Simulation summary

A sheet of CrTe2 (+4% uniaxial strain in its plane, at right angles to a shortest lattice vector) was studied in DFT (PBE), where its net spin moment equals 0.82 Bohr magnetons per atom.

Within DFT (PBEsol), cubic Au3Zn (space group Pm-3m) is found to have a mean density of states in a window of roughly ±0.2 eV centred on E_F of 0.320 states/eV per atom, an average v_F of 9.727 10⁵ m/s, a G_VRH of 22.05 GPa, a polycrystalline Young's modulus (Hill) of 63.23 GPa, an elastic stiffness constant C11 of 176.8 GPa and an elastic stiffness constant C12 of 150.4 GPa.

orthorhombic ordered NiSi0.25Ge0.75 (space group Pmn21) (under uniaxial strain of -1.5% in the [001] direction) was studied in SCAN, where its mean density of states in a window of roughly ±0.4 eV centred on E_F equals 0.282 states/eV per atom.

Within DFT (PBE), rhombohedral ScBi2AlO6 (space group R3) is found to have a mean atomic volume of 16.4 Å3/atom.

Within DFT (PBEsol), tetragonal LiAgO (space group I4/mmm) (initial symmetry I-4m2) (remark: doubtful: it includes the strain energy of another functional's geometry) is found to have a ΔH_f of -1.05 eV atom⁻¹.

Within DFT (PBE), orthorhombic CuGaAsCl (space group I212121) is found to have a ΔH_f of -0.27 eV atom⁻¹.

trigonal PbCdTe2 (space group P3m1) (under an applied pressure of 2 GPa) was studied in DFT (PBE), where its conduction-band effective mass equals 0.30 m_0.

rock salt calcium monosulfide (biaxial ε_∥ = -0.75%, (001) plane) was studied in GW (G₀W₀@LDA), where its calculated lowest direct band-gap energy E_dir equals 5.056 eV. Experimentally, unstrained CaS (NaCl structure, Fm-3m) has a smallest direct gap of 5.34 eV (2 K, at X).

orthorhombic CuGaZn (space group Pmmm) was studied in PET-OMAD-S (machine-learned potential), where its lowest zone-center optical phonon frequency (negative if imaginary) equals 56.05 1/cm.

Within GW (G₀W₀@PBEsol), beta-HGaO2 (space group Pmn21) is found to have a calculated lowest direct band-gap energy E_dir of 5.498 eV. In the lab, HGaO2 (α, Pnma) shows an optical gap of 5.27 eV (direct allowed transition, sol-gel dip-coated film on quartz, UV-VIS absorption).

Within DFT (r2SCAN), AlW2Mo3 (space group Pm) (+1% biaxial strain in the (100) plane) is found to have an a of 2.714 Å, a lattice constant b of 4.492 Å, a lattice parameter c of 7.781 Å, a mass density of 11.95 g cm⁻³, a mean NN distance of 2.709 Å and a shortest Mo–neighbor distance in the first coordination shell of 2.706 Å.

Within DFT (PBEsol), trigonal dipotassium hexafluorotitanate (K2TiF6) (space group P-3m1) (+3% shear deformation between [11-20] and [1-100]) is found to have a static dielectric constant ε_0 of 9.9.

orthorhombic ZrPdSi2 (space group Pmc21) was studied in PET-MAD-S 1.6 (machine-learned potential), where its ΔH_f equals -0.51 eV atom⁻¹.

rhombohedral ordered Zn3As1.5P0.5 (space group R-3m) was studied in DFT (PBEsol), where its calculated bandgap equals 0.00 eV.

Within vdW-DF-cx, cubic BaTiO3 (space group Pm-3m) (-0.5% uniaxial strain along [110]) is found to have a calculated bandgap of 1.75 eV. Experiment gives unstrained BaTiO3 (Pm-3m) a band gap of 3.41 eV (thermal gap from high-temperature equilibrium conductivity (above 600 C), conductivity minimum vs PO2).

An ultrathin sheet of NbOBrI (under an in-plane biaxial strain of +1.5%) was studied in LAK, where its ionization energy equals 5.80 eV.